First-principles data

Cs2GeF2Br2Cl2 in Fmmm by hybrid DFT (HSE06) -> mean shortest distance from Br to any other atom 2.477 Å
Cs2MgBr3Cl in Immm by hybrid DFT (HSE06) -> mean shortest distance from Br to any other atom 2.690 Å